Relaxed structures from a DFT study of these cases:
- an O vacancy with added F near the interface of amorphous HfO2 on amorphous SiO2
- an O vacancy near the interface of amorphous HfO2 on amorphous SiO2

They can include metastable forms and reference structures, such as a clean host or a free molecule. Learned potentials proposed many of the starting structures, and made any amorphous part.

A periodic cell (Hf40O149Si35, charge +1, net moment 1 μB), relaxed in r2SCAN:
224
Lattice="11 0 0 0 11 0 0 0 24.3671" pbc="T T T"
O 7.014 3.639 0.097
Hf 8.012 7.35 0.112
Si 8.009 2.336 0.161
Hf 3.246 10.695 0.246
O 0.769 8.588 0.488
O 1.148 3.266 0.568
O 7.057 1.191 0.894
Hf 4.317 7.555 0.926
O 9.323 2.787 1.046
Hf 10.579 4.651 1.123
Hf 10.773 10.192 1.248
O 1.521 0.206 1.325
O 8.703 5.732 1.301
O 6.232 8.031 1.264
O 9.028 8.645 1.451
Hf 7.317 10.065 1.521
O 3.942 0.82 1.853
O 3.406 9.232 1.88
O 9.117 0.146 1.988
Hf 2.223 2.099 2.037
O 0.562 5.92 2.35
O 4.174 3.28 2.385
O 3.372 6.677 2.488
Hf 5.668 1.887 2.577
O 7.391 2.922 2.888
O 5.842 10.777 2.884
O 0.266 1.705 3.018
Hf 7.785 4.905 2.957
O 0.207 9.062 3.001
Hf 9.293 1.912 3.09
O 9.771 4.163 3.202
Hf 1.637 7.599 3.291
O 1.794 3.661 3.391
O 5.841 5.433 3.396
O 7.654 9.262 3.395
Hf 3.821 4.923 3.545
Hf 9.366 8.262 3.539
Hf 3.686 10.442 3.499
O 2.58 1.047 3.908
O 8.204 6.627 4.009
O 8.275 0.633 4.399
Hf 0.324 5.004 4.369
O 2.738 8.788 4.506
O 5.493 1.689 4.568
O 2.165 5.995 4.646
O 10.883 7.069 4.584
Hf 6.675 10.245 4.854
Hf 1.15 2.048 4.955
O 9.988 2.442 5.213
O 7.464 4.417 5.211
O 4.679 10.26 5.202
O 3.942 3.934 5.309
Hf 6.532 6.334 5.322
O 6.167 8.299 5.364
O 9.326 8.948 5.495
O 0.328 0.24 5.647
O 4.525 6.358 5.599
O 1.28 3.886 5.85
Hf 9.273 0.415 6.133
O 10.094 5.247 6.084
Hf 4.587 2.24 6.235
Hf 4.176 8.433 6.155
Hf 8.808 3.7 6.425
O 2.563 1.656 6.512
Hf 9.878 7.264 6.508
Hf 2.811 5.233 6.584
O 7.376 10.688 6.719
O 7.867 6.613 6.936
Hf 0.97 10.06 7.111
O 8.458 1.875 7.21
O 0.59 8.065 7.223
O 2.922 9.832 7.197
O 4.963 0.663 7.51
O 6.046 2.943 7.541
O 3.213 7.071 7.531
O 9.974 10.397 7.791
O 3.48 3.743 7.934
O 5.133 8.806 7.914
O 1.27 5.541 7.984
Hf 6.849 0.987 8.256
Hf 2.017 2.165 8.361
O 0.243 2.957 8.384
O 8.824 4.281 8.398
O 5.615 5.761 8.422
O 1.207 0.308 8.667
Hf 7.672 6.047 8.915
O 9.711 6.681 8.917
Hf 4.05 10.454 8.913
Hf 1.756 7.368 8.967
Hf 10.761 4.711 9.111
Hf 5.181 3.898 9.212
Hf 4.834 7.472 9.368
O 3.49 1.458 9.543
O 3.152 8.752 9.592
O 6.11 10.502 9.57
O 8.521 1.075 9.669
O 0.454 8.879 9.73
O 6.914 7.663 9.769
Hf 10.286 10.768 9.752
O 6.053 2.206 10.074
O 3.308 6.277 10.128
O 6.969 4.563 10.174
O 0.782 6.077 10.452
Hf 8.097 2.884 10.558
O 9.096 9.328 10.679
O 9.938 3.775 10.836
Hf 10.302 7.607 10.83
O 3.917 3.832 10.938
O 0.022 1.046 11.028
Hf 7.075 9.412 10.96
O 5.094 8.463 11.269
O 3.935 10.758 11.334
Hf 4.194 1.812 11.473
Hf 2.518 5.217 11.616
O 8.774 6.588 11.694
Hf 0.248 2.699 11.995
Si 4.169 9.423 12.217
O 7.268 10.901 12.2
O 2.369 2.064 12.398
O 8.028 2.396 12.427
O 0.362 7.585 12.482
O 5.518 1.751 12.911
O 7.174 8.188 12.908
O 2.859 8.774 12.914
Si 7.052 1.243 13.063
O 0.989 4.434 13.099
O 3.457 5.97 13.165
Si 8.271 6.976 13.166
O 5.158 9.763 13.489
O 0.307 1.932 13.833
Si 1.857 1.511 13.886
O 7.628 5.76 13.999
Si 10.998 7.568 14.046
O 2.056 10.946 13.951
O 9.382 7.698 14.102
Si 6.17 8.694 14.149
Si 2.214 9.399 14.283
O 9.661 4.238 14.425
Si 4.345 6.078 14.509
O 5.391 7.337 14.508
O 7.466 0.963 14.596
Si 0.249 4.65 14.58
O 5.062 4.629 14.688
O 0.782 8.805 14.707
O 0.43 6.234 14.834
O 2.805 2.223 14.953
Si 8.331 4.845 15.152
O 7.14 9.401 15.232
O 3.216 9.217 15.526
Si 7.751 10.857 15.721
O 7.233 3.815 15.772
O 0.741 3.929 15.937
O 3.539 6.311 15.908
Si 5.621 3.874 16.02
O 9.318 10.909 16.161
O 5.006 2.391 16.269
Si 3.452 1.97 16.416
O 8.847 5.778 16.369
O 0.398 1.42 16.845
O 3.171 0.465 16.886
Si 3.404 9.883 16.981
O 6.983 0.225 17.085
Si 0.976 2.923 17.187
O 5.074 4.713 17.314
Si 4.303 6.151 17.337
Si 10.088 0.624 17.407
O 2.579 2.884 17.431
O 4.913 9.717 17.44
O 5.527 7.189 17.541
Si 8.97 5.761 17.975
O 2.488 9.095 18.046
Si 6.213 10.301 18.139
O 9.221 1.748 18.213
O 10.337 6.486 18.429
O 8.81 4.264 18.53
O 3.231 6.505 18.495
O 10.425 10.513 18.542
O 0.258 3.379 18.567
O 7.046 9.002 18.625
O 7.802 6.549 18.69
Si 6.533 7.476 18.77
Si 9.73 3.058 19.027
Si 2.658 7.901 19.132
O 5.919 0.199 19.438
Si 10.699 7.199 19.834
O 1.236 7.614 19.762
Si 9.891 10.16 20.037
O 5.871 7.121 20.2
O 9.854 8.55 20.159
O 3.636 8.419 20.332
O 8.423 10.766 20.338
Si 6.99 0.457 20.614
O 9.601 2.891 20.644
O 7.148 2.048 20.771
O 10.45 6.136 21.044
O 10.905 10.839 21.119
Si 4.689 7.543 21.206
Si 8.291 2.831 21.597
O 3.883 6.258 21.774
O 7.733 4.29 22.006
O 6.343 10.878 21.965
O 5.397 8.429 22.383
O 1.01 7.483 22.528
Si 0.395 0.269 22.587
O 0.935 1.817 22.6
Si 10.64 6.554 22.602
O 5.149 4.177 22.716
O 2.546 4.066 22.787
Si 3.824 5.096 22.917
O 1.71 10.235 22.946
O 8.521 2.027 23.01
Si 6.111 9.729 23.038
O 9.389 7.416 23.109
Si 6.64 4.591 23.174
Si 1.897 2.769 23.517
Si 1.59 8.608 23.486
O 6.715 6.122 23.609
O 10.804 5.334 23.663
O 7.486 9.361 23.833
O 10.388 10.92 23.775
O 3.169 8.553 23.855
O 2.998 1.761 24.165
O 5.194 10.313 24.247
O 3.88 5.855 24.341

A periodic cell (Hf40O149Si35, charge +1, net moment 1 μB), relaxed in r2SCAN:
224
Lattice="11 0 0 0 11 0 0 0 24.3671" pbc="T T T"
Hf 8.021 7.348 0.145
Si 8.043 2.325 0.216
O 7.045 3.627 0.154
Hf 3.251 10.712 0.303
O 0.815 8.579 0.521
O 1.161 3.268 0.58
O 7.092 1.17 0.935
Hf 4.325 7.561 0.953
O 9.353 2.772 1.103
Hf 10.599 4.651 1.139
O 8.714 5.725 1.331
O 6.241 8.043 1.286
Hf 10.795 10.179 1.261
O 1.507 0.236 1.386
O 9.036 8.649 1.468
Hf 7.324 10.051 1.546
O 3.935 0.827 1.917
O 3.407 9.245 1.907
O 9.167 0.14 2.04
Hf 2.249 2.155 2.103
O 0.535 5.964 2.341
O 4.252 3.266 2.406
O 3.375 6.682 2.502
Hf 5.696 1.867 2.637
O 7.426 2.896 2.948
O 5.828 10.742 2.902
Hf 7.811 4.892 2.997
O 0.21 9.066 3.03
O 0.323 1.799 3.138
Hf 9.307 1.889 3.149
O 1.914 3.86 3.226
O 9.793 4.144 3.239
Hf 1.633 7.598 3.302
O 5.879 5.42 3.427
O 7.642 9.232 3.41
Hf 3.805 4.912 3.543
Hf 3.665 10.451 3.544
Hf 9.367 8.258 3.554
O 2.595 1.095 4.006
O 8.216 6.617 4.052
Hf 0.359 4.974 4.344
O 8.259 0.582 4.424
O 2.747 8.778 4.516
O 5.482 1.642 4.612
O 10.862 7.036 4.58
O 2.151 6.018 4.678
Hf 6.646 10.212 4.867
Hf 1.089 1.888 5.119
O 4.648 10.247 5.25
O 9.964 2.328 5.266
O 3.941 3.905 5.309
O 7.513 4.396 5.264
Hf 6.515 6.297 5.339
O 6.125 8.265 5.375
O 9.33 8.952 5.509
O 4.499 6.34 5.583
O 1.3 3.814 5.751
O 0.326 0.131 5.868
O 10.134 5.186 6.123
Hf 9.237 0.306 6.176
Hf 4.138 8.412 6.169
Hf 4.51 2.192 6.262
Hf 8.849 3.633 6.461
Hf 9.892 7.214 6.469
Hf 2.813 5.203 6.563
O 2.506 1.636 6.67
O 7.332 10.611 6.735
O 7.897 6.612 6.927
O 8.379 1.816 7.182
O 0.583 7.979 7.214
O 2.829 9.804 7.324
Hf 0.856 9.981 7.446
O 4.938 0.602 7.521
O 5.979 2.909 7.516
O 3.23 7.029 7.536
O 3.455 3.731 7.93
O 5.111 8.782 7.935
O 9.843 10.395 7.931
O 1.293 5.481 7.986
Hf 6.8 0.959 8.233
O 0.11 2.933 8.209
O 5.644 5.759 8.323
Hf 1.937 2.21 8.504
O 8.728 4.17 8.491
O 1.045 0.397 8.92
Hf 7.683 6.049 8.878
O 9.722 6.591 8.938
Hf 1.795 7.29 8.97
Hf 4.048 10.406 8.951
Hf 10.798 4.656 9.124
Hf 5.144 3.924 9.157
Hf 4.851 7.422 9.373
O 3.492 1.397 9.536
O 8.496 1.162 9.639
O 0.495 8.853 9.592
O 6.133 10.486 9.602
O 3.187 8.66 9.666
O 6.949 7.651 9.757
Hf 10.162 10.956 9.879
O 6.093 2.245 10.005
O 3.365 6.139 10.09
O 6.883 4.658 10.214
Hf 8.07 3.029 10.363
O 0.824 6.074 10.487
O 9.112 9.34 10.657
O 9.895 3.854 10.847
Hf 10.329 7.645 10.77
O 3.956 3.757 10.881
Hf 7.086 9.374 10.967
O 10.694 1.185 11.323
O 5.141 8.395 11.286
O 3.963 10.696 11.302
Hf 4.248 1.768 11.444
Hf 2.488 5.04 11.526
O 8.872 6.633 11.776
O 7.419 10.915 12.14
Si 4.2 9.375 12.199
O 2.554 2.08 12.409
O 8.239 2.401 12.38
O 0.338 7.83 12.435
Hf 10.355 2.679 12.507
O 5.682 1.801 12.818
O 7.224 8.205 12.949
Si 7.174 1.241 12.994
O 0.838 4.258 13.004
O 2.941 8.712 12.966
O 3.376 5.858 13.092
Si 8.357 7.04 13.232
O 5.222 9.791 13.428
Si 1.933 1.525 13.803
O 0.362 1.811 13.949
O 2.172 10.948 13.881
Si 0.047 7.663 14.001
O 7.727 5.818 14.084
Si 6.162 8.692 14.144
O 9.439 7.791 14.18
O 9.655 4.108 14.301
Si 2.31 9.423 14.302
Si 4.291 6.058 14.412
O 5.336 7.331 14.405
O 7.584 0.962 14.534
Si 0.264 4.647 14.505
O 5.065 4.64 14.63
O 0.442 6.229 14.633
O 0.897 8.795 14.759
O 2.79 2.259 14.948
Si 8.372 4.774 15.146
O 7.093 9.417 15.256
O 3.316 9.295 15.554
O 7.213 3.812 15.746
Si 7.735 10.876 15.718
O 3.464 6.308 15.796
O 0.705 3.986 15.897
Si 5.591 3.918 15.991
O 9.279 10.926 16.232
O 4.952 2.458 16.308
Si 3.39 2.027 16.422
O 9.122 5.499 16.367
O 3.066 0.53 16.906
O 0.328 1.499 16.873
O 6.908 0.31 17.026
Si 3.364 9.959 17.026
Si 0.916 3 17.174
O 5.084 4.837 17.243
Si 4.207 6.216 17.244
O 2.517 2.964 17.424
Si 10.044 0.685 17.458
O 5.311 7.375 17.478
O 4.83 9.886 17.604
Si 8.941 5.745 17.958
O 2.43 9.101 18.023
O 7.634 6.592 18.2
Si 6.207 10.413 18.157
O 9.168 1.822 18.25
O 3.104 6.483 18.397
O 0.168 3.508 18.522
O 10.223 6.554 18.484
Si 6.453 7.553 18.613
O 7.025 9.069 18.555
O 10.416 10.587 18.59
O 8.708 4.351 18.729
Si 9.684 3.126 19.08
Si 2.617 7.888 19.09
O 5.998 0.308 19.464
O 1.207 7.628 19.762
Si 10.668 7.236 19.875
O 5.927 7.128 20.088
Si 9.91 10.204 20.087
O 9.843 8.595 20.202
O 3.654 8.353 20.26
O 8.451 10.811 20.406
Si 7.028 0.519 20.676
O 9.652 2.905 20.695
O 7.192 2.106 20.846
O 10.439 6.164 21.077
Si 4.748 7.523 21.133
O 10.955 10.854 21.148
Si 8.352 2.861 21.669
O 3.984 6.228 21.74
O 6.356 10.92 22.002
O 7.803 4.32 22.091
O 5.437 8.45 22.292
O 1.027 7.493 22.548
Si 0.431 0.277 22.622
O 0.977 1.82 22.627
Si 10.653 6.567 22.636
O 2.592 4.066 22.803
O 5.195 4.158 22.756
Si 3.876 5.096 22.918
Si 6.113 9.731 23.032
O 1.739 10.24 22.99
O 8.574 2.034 23.066
Si 6.674 4.585 23.236
O 9.408 7.43 23.152
Si 1.934 2.776 23.548
Si 1.627 8.607 23.513
O 10.819 5.335 23.678
O 6.718 6.121 23.657
O 7.478 9.352 23.845
O 10.407 10.915 23.792
O 3.203 8.548 23.869
O 3.028 1.77 24.211
O 5.18 10.3 24.239
O 3.905 5.878 24.329

A periodic cell (Hf40O149Si35, charge +1, net moment 1 μB), relaxed in r2SCAN:
224
Lattice="11 0 0 0 11 0 0 0 24.3671" pbc="T T T"
O 7.027 3.64 0.127
Hf 8.014 7.344 0.122
Si 8.009 2.326 0.193
Hf 3.254 10.698 0.263
O 0.776 8.586 0.496
O 1.176 3.262 0.592
O 7.044 1.179 0.902
Hf 4.313 7.55 0.933
O 9.326 2.767 1.079
Hf 10.582 4.632 1.128
O 1.519 0.203 1.338
O 8.708 5.721 1.313
O 6.228 8.025 1.271
Hf 10.772 10.191 1.264
O 9.018 8.642 1.449
Hf 7.291 10.051 1.512
O 3.917 0.815 1.892
O 3.401 9.226 1.886
O 9.099 0.125 1.99
Hf 2.194 2.081 2.095
O 0.563 5.892 2.348
O 4.157 3.273 2.422
O 3.356 6.655 2.477
Hf 5.647 1.879 2.621
O 7.378 2.904 2.912
O 5.814 10.754 2.887
Hf 7.791 4.886 2.967
O 0.196 9.043 3.004
O 0.256 1.628 3.066
Hf 9.29 1.879 3.11
O 9.763 4.137 3.211
Hf 1.617 7.572 3.289
O 1.745 3.623 3.428
O 5.846 5.416 3.413
O 7.623 9.239 3.387
Hf 9.341 8.251 3.525
Hf 3.662 10.424 3.521
Hf 3.833 4.929 3.57
O 2.575 1.032 3.984
O 8.185 6.617 4.017
O 8.254 0.601 4.401
Hf 0.318 4.955 4.372
O 2.747 8.745 4.501
O 5.448 1.65 4.594
O 2.141 5.969 4.646
O 10.864 7.042 4.562
Hf 6.638 10.223 4.844
Hf 1.138 1.985 5.063
O 9.991 2.406 5.218
O 7.475 4.405 5.233
O 4.638 10.242 5.237
O 3.908 3.893 5.307
Hf 6.521 6.307 5.341
O 6.125 8.271 5.365
O 4.494 6.334 5.545
O 9.319 8.957 5.472
O 0.327 0.18 5.798
O 1.249 3.861 5.891
Hf 9.255 0.308 6.132
O 10.08 5.22 6.074
Hf 4.141 8.408 6.149
Hf 4.493 2.186 6.266
Hf 8.824 3.653 6.42
Hf 9.916 7.254 6.458
Hf 2.791 5.201 6.569
O 2.486 1.687 6.658
O 7.337 10.629 6.7
O 7.923 6.635 6.908
O 8.434 1.821 7.156
O 0.591 8.07 7.199
O 2.838 9.824 7.351
Hf 0.875 10.092 7.386
O 4.949 0.604 7.519
O 6.018 2.903 7.489
O 3.211 7.045 7.493
O 3.501 3.745 7.918
O 1.238 5.535 7.95
O 5.12 8.756 7.922
O 9.841 10.368 7.872
Hf 6.829 0.963 8.202
O 5.697 5.76 8.263
O 8.86 4.161 8.463
Hf 1.998 2.299 8.603
O 0.901 0.601 8.806
Hf 7.739 6.057 8.853
O 9.75 6.633 8.944
Hf 1.779 7.364 8.919
Hf 4.108 10.373 8.944
Hf 5.196 3.94 9.134
Hf 10.85 4.708 9.217
Hf 4.858 7.377 9.358
O 3.468 1.361 9.514
O 8.509 1.161 9.595
O 0.506 8.971 9.599
O 6.174 10.471 9.566
O 3.206 8.634 9.661
O 6.96 7.616 9.754
Hf 10.155 10.935 9.843
O 6.11 2.224 9.978
O 1.454 3.642 10.045
O 3.395 6.065 9.99
O 6.941 4.644 10.154
Hf 8.09 2.999 10.367
O 0.851 6.196 10.474
O 9.085 9.334 10.616
Hf 10.357 7.706 10.783
O 4.083 3.732 10.876
O 9.862 3.856 10.865
Hf 7.083 9.349 10.957
O 10.667 1.144 11.306
O 5.147 8.361 11.26
O 4.003 10.673 11.265
Hf 4.303 1.758 11.433
Hf 2.489 4.937 11.408
O 8.941 6.647 11.794
O 7.427 10.901 12.109
Si 4.211 9.349 12.173
O 2.608 2.052 12.394
O 8.246 2.374 12.376
Hf 10.372 2.644 12.498
O 0.325 7.954 12.453
O 5.7 1.776 12.827
O 7.248 8.188 12.937
Si 7.191 1.209 12.988
O 0.834 4.213 12.972
O 3.375 5.791 13.007
O 2.961 8.69 12.956
Si 8.396 7.045 13.243
O 5.244 9.765 13.391
Si 1.969 1.501 13.782
O 0.392 1.757 13.914
O 2.228 10.926 13.879
Si 0.063 7.688 14.011
O 7.756 5.816 14.077
Si 6.158 8.649 14.118
O 9.455 7.805 14.213
O 9.661 4.078 14.277
Si 4.273 6.009 14.327
O 5.325 7.287 14.331
Si 2.356 9.401 14.306
O 7.602 0.91 14.52
Si 0.271 4.633 14.463
O 5.064 4.604 14.579
O 0.445 6.217 14.562
O 0.953 8.771 14.798
O 2.793 2.262 14.932
Si 8.382 4.748 15.126
O 7.072 9.368 15.25
O 3.38 9.282 15.55
O 7.21 3.795 15.713
O 3.448 6.282 15.715
Si 7.707 10.829 15.714
O 0.711 3.979 15.86
Si 5.585 3.907 15.952
O 4.944 2.455 16.302
O 9.238 10.884 16.262
Si 3.382 2.021 16.407
O 9.139 5.451 16.356
O 0.29 1.493 16.844
O 3.056 0.516 16.869
O 6.83 0.28 16.982
Si 3.347 9.947 17.025
Si 0.894 2.991 17.141
O 5.077 4.848 17.189
Si 4.189 6.219 17.165
O 2.493 2.941 17.41
O 5.287 7.388 17.401
Si 10.022 0.673 17.456
O 4.76 9.878 17.721
Si 8.913 5.727 17.937
O 2.365 9.084 17.973
O 7.591 6.568 18.121
O 9.143 1.81 18.245
Si 6.18 10.401 18.157
O 3.087 6.481 18.32
O 0.138 3.51 18.481
O 10.174 6.556 18.478
Si 6.424 7.544 18.547
O 7.015 9.055 18.513
O 10.417 10.591 18.595
O 8.677 4.345 18.728
Si 2.588 7.87 19.035
Si 9.664 3.122 19.062
O 6.019 0.312 19.456
O 1.195 7.578 19.729
Si 10.651 7.22 19.864
O 5.894 7.117 20.022
Si 9.913 10.2 20.089
O 3.625 8.339 20.205
O 9.854 8.592 20.207
O 8.451 10.796 20.416
Si 7.036 0.52 20.674
O 9.655 2.905 20.68
O 7.196 2.109 20.83
O 10.428 6.146 21.066
Si 4.725 7.52 21.077
O 10.951 10.862 21.147
Si 8.354 2.866 21.652
O 3.968 6.229 21.704
O 6.348 10.933 21.999
O 7.805 4.327 22.068
O 5.418 8.458 22.227
O 1.02 7.483 22.532
Si 0.422 0.284 22.621
O 0.958 1.831 22.632
Si 10.651 6.551 22.623
O 5.19 4.164 22.714
O 2.585 4.064 22.791
Si 3.868 5.098 22.884
Si 6.105 9.716 22.998
O 1.728 10.24 22.973
O 8.56 2.037 23.05
O 9.406 7.414 23.138
Si 6.665 4.593 23.202
Si 1.938 2.774 23.541
Si 1.603 8.606 23.498
O 6.707 6.129 23.624
O 10.819 5.322 23.671
O 7.468 9.329 23.809
O 10.4 10.923 23.791
O 3.183 8.543 23.852
O 3.03 1.75 24.173
O 5.187 10.264 24.23
O 3.902 5.878 24.296

A periodic cell (Hf40O149Si35, charge +2), relaxed in r2SCAN:
224
Lattice="11 0 0 0 11 0 0 0 24.3671" pbc="T T T"
O 7.019 3.655 0.142
Hf 8.011 7.352 0.103
Si 7.993 2.333 0.196
Hf 3.255 10.696 0.261
O 0.764 8.596 0.499
O 1.177 3.262 0.616
O 7.021 1.193 0.912
Hf 4.309 7.546 0.939
O 9.312 2.77 1.086
Hf 10.577 4.627 1.123
O 1.528 0.194 1.346
O 8.71 5.733 1.315
O 6.223 8.025 1.278
Hf 10.765 10.203 1.272
O 9.007 8.645 1.444
Hf 7.264 10.045 1.501
O 3.909 0.815 1.903
O 3.39 9.217 1.896
O 9.07 0.119 1.984
Hf 2.175 2.058 2.103
O 0.571 5.858 2.369
O 4.133 3.281 2.464
O 3.35 6.645 2.494
Hf 5.634 1.88 2.61
O 7.356 2.917 2.919
Hf 7.789 4.891 2.947
O 5.797 10.75 2.892
O 0.189 9.031 3.002
O 0.228 1.567 3.064
Hf 9.274 1.869 3.098
O 9.741 4.135 3.216
Hf 1.605 7.56 3.292
O 5.847 5.442 3.425
O 7.605 9.234 3.385
O 1.671 3.545 3.509
Hf 9.323 8.248 3.494
Hf 3.655 10.409 3.522
Hf 3.863 4.95 3.601
O 2.572 1.013 3.995
O 8.188 6.61 4.031
O 8.24 0.605 4.403
Hf 0.301 4.926 4.382
O 2.74 8.718 4.518
O 5.464 1.631 4.595
O 10.861 7.039 4.551
O 2.127 5.93 4.67
Hf 6.624 10.226 4.836
Hf 1.14 1.979 5.059
O 9.992 2.419 5.22
O 3.885 3.876 5.332
O 7.425 4.402 5.258
Hf 6.524 6.314 5.344
O 4.622 10.234 5.252
O 6.112 8.274 5.38
O 9.312 8.969 5.449
O 4.489 6.318 5.559
O 0.319 0.172 5.797
O 1.207 3.821 5.997
O 10.052 5.222 6.045
Hf 9.249 0.3 6.121
Hf 4.512 2.164 6.247
Hf 4.13 8.393 6.152
Hf 8.802 3.658 6.396
Hf 9.913 7.274 6.405
Hf 2.762 5.182 6.585
O 2.511 1.664 6.662
O 7.331 10.632 6.698
O 7.938 6.644 6.921
O 8.459 1.822 7.166
O 0.554 8.081 7.22
O 2.822 9.809 7.396
Hf 0.861 10.109 7.393
O 4.952 0.597 7.539
O 6.036 2.885 7.497
O 3.164 7.031 7.494
O 3.518 3.745 7.938
O 5.109 8.71 7.947
O 9.827 10.361 7.875
O 1.171 5.535 7.981
Hf 6.845 0.948 8.202
O 5.69 5.755 8.291
O 8.983 4.165 8.445
Hf 2.115 2.26 8.616
O 0.823 0.713 8.748
Hf 7.741 6.071 8.859
Hf 1.767 7.394 8.927
Hf 4.148 10.328 8.954
Hf 5.227 3.917 9.127
O 9.723 6.67 9.071
Hf 10.816 4.849 9.329
Hf 4.85 7.346 9.403
O 3.489 1.306 9.534
O 8.511 1.171 9.593
O 0.517 9.03 9.616
O 6.2 10.448 9.563
O 3.207 8.614 9.692
O 6.956 7.597 9.787
Hf 10.152 10.956 9.845
O 1.355 3.615 9.921
O 6.109 2.208 10.015
O 3.357 6.053 10.013
O 6.983 4.615 10.121
Hf 8.101 2.97 10.416
O 0.832 6.228 10.536
O 9.079 9.37 10.643
O 4.052 3.695 10.837
O 9.841 3.885 10.919
Hf 10.367 7.784 10.856
Hf 7.081 9.344 10.991
O 10.641 1.181 11.3
O 5.15 8.347 11.285
O 4.029 10.662 11.283
Hf 2.5 4.896 11.436
Hf 4.335 1.737 11.465
O 8.991 6.689 11.865
O 7.391 10.925 12.105
Si 4.219 9.339 12.204
O 2.62 2.073 12.389
O 8.235 2.374 12.415
Hf 10.366 2.651 12.543
O 0.33 8.06 12.511
O 5.694 1.797 12.88
Si 7.181 1.209 13.027
O 0.846 4.213 12.972
O 3.393 5.762 12.986
O 7.269 8.21 12.975
O 2.976 8.675 12.988
Si 8.423 7.078 13.308
O 5.258 9.767 13.409
Si 1.992 1.502 13.784
O 0.411 1.741 13.913
O 2.264 10.927 13.86
O 7.775 5.843 14.122
Si 0.079 7.734 14.064
Si 6.16 8.649 14.15
O 9.672 4.091 14.277
Si 4.282 6 14.324
O 5.326 7.281 14.317
O 9.473 7.843 14.285
Si 2.386 9.411 14.335
O 7.604 0.887 14.543
Si 0.283 4.654 14.468
O 0.463 6.237 14.538
O 5.073 4.598 14.572
O 2.808 2.268 14.93
O 0.99 8.79 14.862
Si 8.395 4.751 15.15
O 7.064 9.358 15.292
O 3.426 9.305 15.564
O 7.216 3.797 15.718
O 3.441 6.281 15.696
Si 7.705 10.82 15.753
O 0.725 3.991 15.855
Si 5.589 3.911 15.957
O 4.947 2.461 16.311
O 9.236 10.886 16.29
Si 3.384 2.029 16.416
O 9.171 5.425 16.38
O 3.05 0.526 16.873
O 0.283 1.511 16.851
O 6.819 0.283 17.006
Si 3.35 9.96 17.047
Si 0.892 3.007 17.147
O 5.072 4.862 17.179
Si 4.174 6.228 17.156
O 2.491 2.954 17.41
O 5.261 7.406 17.396
Si 10.022 0.688 17.478
O 4.744 9.897 17.777
Si 8.901 5.734 17.951
O 2.352 9.085 17.964
O 7.56 6.56 18.071
Si 6.176 10.405 18.189
O 9.142 1.828 18.26
O 3.063 6.481 18.302
O 0.132 3.535 18.48
O 10.142 6.59 18.489
Si 6.41 7.543 18.535
O 7.01 9.052 18.52
O 10.418 10.608 18.617
O 8.67 4.364 18.762
Si 2.575 7.87 19.027
Si 9.664 3.14 19.077
O 6.023 0.316 19.486
O 1.186 7.585 19.729
Si 10.643 7.236 19.874
O 5.89 7.11 20.014
Si 9.912 10.214 20.11
O 3.619 8.332 20.194
O 9.854 8.607 20.236
O 8.452 10.808 20.445
Si 7.039 0.538 20.698
O 9.663 2.917 20.695
O 7.198 2.127 20.839
O 10.431 6.149 21.069
Si 4.722 7.521 21.067
O 10.955 10.876 21.162
Si 8.358 2.88 21.66
O 3.97 6.236 21.713
O 6.346 10.962 22.029
O 7.812 4.339 22.086
O 5.411 8.476 22.212
O 1.03 7.48 22.541
Si 0.425 0.297 22.633
O 0.959 1.843 22.649
Si 10.661 6.549 22.623
O 5.187 4.167 22.719
O 2.583 4.072 22.809
Si 3.868 5.105 22.888
Si 6.099 9.721 22.996
O 1.73 10.248 22.986
O 8.551 2.045 23.06
O 9.417 7.411 23.143
Si 6.661 4.601 23.206
Si 1.599 8.61 23.504
Si 1.941 2.781 23.556
O 6.696 6.138 23.628
O 10.826 5.319 23.676
O 7.464 9.326 23.804
O 10.403 10.942 23.807
O 3.18 8.548 23.864
O 3.029 1.754 24.193
O 3.902 5.879 24.305
O 5.197 10.254 24.254
